First-principles data

Within DFT (r2SCAN), intermetallic Y₄RuAu₃ (space group P4/mmm, tetragonal) is found to have a reflectance (450 nm) of 32 %, a reflectance (550 nm) of 52 %, a reflectance (633 nm) of 49 % and a reflectance (650 nm) of 50 %.

Within DFT (r2SCAN), intermetallic SrPdAuAl₂ (space group P4/nmm, tetragonal) is found to have a reflectance (450 nm) of 68 %, a reflectance (550 nm) of 74 %, a reflectance (633 nm) of 74 % and a reflectance (650 nm) of 74 %.

intermetallic Hf₃Cu (space group Pm3̄n, cubic) was studied in DFT (r2SCAN), where its reflectance (450 nm) equals 57 %, its reflectance (550 nm) equals 66 %, its reflectance (633 nm) equals 66 % and its reflectance (650 nm) equals 66 %.

intermetallic BaAuSn₃ (space group I4mm, tetragonal) was studied in DFT (r2SCAN), where its reflectance (450 nm) equals 57 %, its reflectance (550 nm) equals 58 %, its reflectance (633 nm) equals 58 % and its reflectance (650 nm) equals 57 %.

Zr2CBi (space group P63/mmc) was studied in DFT (r2SCAN), where its reflectance (450 nm) equals 44 %, its reflectance (550 nm) equals 51 %, its reflectance (633 nm) equals 51 % and its reflectance (650 nm) equals 52 %.

Within DFT (r2SCAN), BaSrLa2Ir (space group P4/mmm) is found to have a reflectance (450 nm) of 50 %, a reflectance (550 nm) of 54 %, a reflectance (633 nm) of 53 % and a reflectance (650 nm) of 53 %.

intermetallic RuPd₂In₃ (space group P4/mmm, tetragonal) was studied in DFT (r2SCAN), where its reflectance (450 nm) equals 43 %, its reflectance (550 nm) equals 42 %, its reflectance (633 nm) equals 57 % and its reflectance (650 nm) equals 59 %.

Hf3Rh4Zn (space group R-3m) was studied in DFT (r2SCAN), where its reflectance (450 nm) equals 38 %, its reflectance (550 nm) equals 36 %, its reflectance (633 nm) equals 39 % and its reflectance (650 nm) equals 39 %.